Simulation summary

Hf3ZrH8 (I4/mmm) by LAK (remark: doubtful: it includes the strain energy of another functional's geometry) -> mixing energy relative to ZrH2 and HfH2 in the I4/mmm structure -1.731 meV atom⁻¹
HfZrH4 (P4/mmm) by LAK (remark: doubtful: it includes the strain energy of another functional's geometry) -> mixing energy relative to ZrH2 and HfH2 in the I4/mmm structure -1.714 meV atom⁻¹